Computed values

[r2SCAN] calcium magnesium silicide [P4/nmm, tetragonal]: magnetization M = 0.00 μB per atom
[r²SCAN+U+rVV10] Ga2VO4 [P4_122, tetragonal]: magnetization M = 0.00 μB per atom